Simulation summary

Calculations on pseudomorphic Ti/Pd(110) with PBEsol (remark: the same calculation in r2SCAN+rVV10 missed its lab check on wetting) yield a differential formation energy per atom of monolayer 1, unstrained bulk metal reference (wetting if negative) of -1.18 eV, a Δγ for the first monolayer, bulk-metal reference of -1.78 J/m2, an E_b per atom at 1 ML vs. free atoms (positive = bound) of 7.00 eV and an energy per atom to bury the first monolayer beneath the top substrate layer of -0.83 eV. With RPBE, we obtain for pseudomorphic Ru/Mg(0001) (remark: the same calculation in r2SCAN+rVV10 missed its lab check on wetting) a differential formation energy per atom of monolayer 1, unstrained bulk metal reference (wetting if negative) of 1.91 eV, an energy per atom to add ML 2, referenced to strain-free bulk metal of 0.52 eV, an energy per atom to add ML 3, referenced to strain-free bulk metal of 0.78 eV, a Δγ for the first monolayer, bulk-metal reference of 3.38 J/m2, an E_b per atom at 1 ML vs. free atoms (positive = bound) of 4.07 eV and an energy per atom to bury the first monolayer beneath the top substrate layer of -1.17 eV.